First-principles data

Calculations on the reaction O-H* + AlMe2(OiPr) → O-AlMe2* + iPrOH (AlMe2(OiPr) = isopropoxodimethylaluminium) at a full inhibitor layer of bis(dimethylamino)dimethylsilane (bound by SiMe2(NMe2)2 + H* → SiC4H12N* + C2H7N; 2.1 per nm²) on amorphous SiO2 surface bearing 4.1 OH groups per nm² (1.45 nm² cell) with optB88-vdW//r2SCAN+rVV10 (remark: not checked against measurements; one patch of a glass that a learned potential made; the slab has a lower form; the top may be a constrained point on the way into the layer) yield an E_TS − E(separated reactants) of -0.86 eV.
Calculations on the reaction Si-CH3 + HCl → Si-Cl + CH4 of one molecule with one Si-CH3 bond in organosilicate glass (SiCOH) with two methyl groups to three Si (modelled as Si27C18O45H54) (at one 1.83 Å bond picked for a low transition state, with the attacked Si bonded to 3 O and 1 C, and the leaving C to 3 H and 1 Si at angles of 111°, 111° and 111° to the bond) with r2SCAN on r2SCAN+rVV10 geometries (remark: barely checked against measurements; the glass is a bond-switching model; probably about 0.2 eV too low, to judge by coupled cluster on molecules) yield an E_TS (vs. free gas + empty glass) of 1.61 eV and a transition-state energy above the molecule's lowest state beside the bond of 1.59 eV.
Calculations on the reaction Hf(NEtMe)4 → HfC12H32N4(H)* (in which the surface's O-H bond parts, with what it took from the surface in brackets; Hf(NEtMe)4 = tetrakis(ethylmethylamido)hafnium) at a full inhibitor layer of butanethiol (bound by BuSH + OH* → C4H9S* + H2O; 3.3 per nm²) on amorphous HfO2 surface bearing 6.7 OH groups per nm² (1.19 nm² cell) with r2SCAN+rVV10 (remark: not checked against measurements; from a constrained structure, not a true saddle; one patch of a glass that a learned potential made; the top may be a constrained point on the way into the layer) yield an E_TS − E(separated reactants) of -0.35 eV and an increase in TS energy caused by the inhibitor, relative to the uninhibited surface, each at its best site of 1.26 eV.
With RPBE//r2SCAN+rVV10, we obtain for the reaction Ru(EtCp)2 → C14H17Ru* + H* (by C-H scission; Ru(EtCp)2 = bis(ethylcyclopentadienyl)ruthenium) on bare WC(0001), ending in W (0.88 nm² cell) (remark: r2SCAN+rVV10 missed its lab check on barriers; crowded by its periodic images) an E_TS − E(separated reactants) of 0.78 eV.
Calculations on the reaction [C2H3O2]* + Hf(NO3)4 → NO3* + [C2H3O2]Hf(NO3)3* at a full inhibitor layer of acetic acid (bound by AcOH → C2H3O2* + ½ H2; 6.7 per nm²), less one molecule per cell, on clean copper (111) surface (1.48 nm² cell) with optB88-vdW//r2SCAN+rVV10 (remark: not checked against measurements; from a constrained structure, not a true saddle; the top may be a constrained point on the way into the layer) yield an E_TS − E(separated reactants) of -0.61 eV.
Calculations on the reaction GaMe3 → GaMe2* + Me* (GaMe3 = trimethylgallium) on amorphous Al2O3 surface bearing 7.2 OH groups per nm² (1.11 nm² cell) with optB88-vdW//r2SCAN+rVV10 (remark: r2SCAN+rVV10 missed its lab check on barriers; one patch of a glass that a learned potential made; other bonds change too; the slab has a lower form) yield an E_TS − E(separated reactants) of 0.38 eV.
With optB88-vdW//r2SCAN+rVV10, we obtain for the reaction Hf(NEtMe)4 → Hf(NEtMe)3* + NEtMe* (Hf(NEtMe)4 = tetrakis(ethylmethylamido)hafnium) at a full inhibitor layer of pyridine (bound by pyridine → C5H4N* + ½ H2; 4.7 per nm²), less one molecule per cell, on clean tungsten (110) surface (1.48 nm² cell) (remark: not checked against measurements; from a constrained structure, not a true saddle) an E_TS − E(separated reactants) of 2.74 eV, an E_a from the adsorbed state of 3.90 eV and an increase in TS energy caused by the inhibitor, relative to the uninhibited surface, each at its best site of 5.43 eV.
With HSE06-D3(BJ)//r2SCAN+rVV10, we obtain for the reaction [C4H12NSi]* + Ru(tmm)(CO)3 → [C4H12NSi]Ru(tmm)(CO)2* + CO (Ru(tmm)(CO)3 = tricarbonyl(trimethylenemethane)ruthenium) at a full inhibitor layer of bis(dimethylamino)dimethylsilane (bound by SiMe2(NMe2)2 + H* → SiC4H12N* + C2H7N; 3.1 per nm²) on amorphous Ta2O5 surface bearing 4.7 OH groups per nm² (1.27 nm² cell) (remark: not checked against measurements; an unconfirmed saddle; one patch of a glass that a learned potential made; the slab has a lower form) an E_TS − E(separated reactants) of 1.49 eV and an E_a from the adsorbed state of 1.93 eV.
Calculations on the reaction [C2H3O2]* + Ru(dmbd)(CO)3 → [C2H3O2]Ru(dmbd)(CO)2* + CO (Ru(dmbd)(CO)3 = tricarbonyl(2,3-dimethylbutadiene)ruthenium) at a full inhibitor layer of acetic acid (bound by AcOH → C2H3O2* + ½ H2; 7.6 per nm²), less one molecule per cell, on clean ruthenium (0001) surface (1.57 nm² cell) with rev-vdW-DF2//r2SCAN+rVV10 (remark: not checked against measurements; from a constrained structure, not a true saddle; the true top may be higher) yield an E_TS − E(separated reactants) of 2.24 eV and an E_a from the adsorbed state of 2.61 eV.
With HSE06-D3(BJ)//r2SCAN+rVV10, we obtain for the reaction O-H* + HfI4 → O-HfI3* + HI on Cu2O(100) surface bearing 5.6 bridging OH groups per nm², representing the native oxide of copper (1.43 nm² cell) (remark: r2SCAN+rVV10 missed its lab check on barriers) an E_TS − E(separated reactants) of -0.97 eV.
Calculations on the reaction N-H* + MoOF4 → N-MoF4(OH)* on non-crystalline Si3N4 with 4.3 surface NH2 and 4.3 surface NH per square nanometer (1.16 nm² cell) with optB88-vdW//r2SCAN+rVV10 (remark: r2SCAN+rVV10 missed its lab check on barriers; a higher saddle may lie on the way; its edge-sharing tetrahedra may be unusually reactive; one patch of a glass that a learned potential made; the saddle may be that of another motion; the slab has a lower form) yield an E_TS − E(separated reactants) of -0.29 eV.
Calculations on the reaction Hf(NMe2)4 → HfC8H24N4(H)* (in which the surface's O-H bond parts, with what it took from the surface in brackets; Hf(NMe2)4 = tetrakis(dimethylamido)hafnium) on amorphous Si2N2O surface model with NH2, OH and NH groups at respective areal densities of 1.7, 3.4 and 3.4 nm⁻² (1.18 nm² cell) with r2SCAN+rVV10 (remark: this method missed its lab check on barriers; from a constrained structure, not a true saddle; its edge-sharing tetrahedra may be unusually reactive; one patch of a glass that a learned potential made; the slab has a lower form) yield an E_TS − E(separated reactants) of -1.62 eV.
Calculations on the reaction Si-O + HCl → Si-Cl + H-O of one molecule with one Si-O bond in fluorinated silicate glass (SiOF) containing 7 at.% F (Si36F8O68 cell) (at one 1.62 Å bond picked as typical, with the attacked Si bonded to 4 O, and the leaving O to 2 Si at an angle of 142° to the bond) with r2SCAN on r2SCAN+rVV10 geometries (remark: barely checked against measurements; the glass is a bond-switching model; probably about 0.2 eV too low, to judge by coupled cluster on molecules; the highest of 2 saddles) yield an E_TS (vs. free gas + empty glass) of 1.86 eV and a transition-state energy above the molecule's lowest state beside the bond of 2.08 eV.
With PBE0-D3(BJ) on r2SCAN+rVV10 geometries, we obtain for the reaction Si-O + H2 → Si-H + H-O of one molecule with one Si-O bond in organosilicate glass (SiCOH) with 25% of its bridges as Si-CH2-Si (Si32C16O48H32 model) (at one 1.63 Å bond picked as typical, with the attacked Si bonded to 4 O, and the leaving O to 2 Si at an angle of 128° to the bond) (remark: barely checked against measurements; the glass is a bond-switching model; probably about 0.2 eV too low, to judge by coupled cluster on molecules) an E_TS (vs. free gas + empty glass) of 2.63 eV and a transition-state energy above the molecule's lowest state beside the bond of 2.76 eV.
With rev-vdW-DF2 on r2SCAN+rVV10 geometries, we obtain for the reaction Si-C + H2O → Si-OH + H-C of one molecule with one Si-C bond in amorphous SiBCN network in which 8% of the atoms are hydrogen (simulation cell Si28B24N54C8H10) (lowest found in a search over such bonds) (remark: barely checked against measurements; the glass is a bond-switching model; this glass's gap and easiest reactions may be those of defects; probably about 0.2 eV too low, to judge by coupled cluster on molecules; the molecule may have easier ways to react; a higher saddle may lie on the way) an E_TS (vs. free gas + empty glass) of -0.12 eV.
With r2SCAN+rVV10, we obtain for the etch step (*Si)2GeCl2 + Cl(g) → (*Si)GeCl3 + *Si• (Cl• breaking the Ge-Si back bond, from the Ge side; once the site has reacted with 1 Cl2) on Si0.5Ge0.5(100)-(2×1) with its dimer atoms each bearing one Cl (at a site where one Ge atom starts bonded to Cl at 2.14, Cl at 2.24, Si at 2.37, Si at 2.46 Å, 1.22 nm² cell) (remark: this method missed its lab check on barriers; includes the strain of a crowded layer; its electronic state is in doubt; one random arrangement of the alloy; semilocal DFT tends to lower or remove radicals' barriers; the etchant has already bound at the start; the path was followed in a higher electronic state; the saddle may be that of another motion; without the halogen atom's spin-orbit coupling) a transition-state energy vs. reactants at infinite separation of -1.19 eV.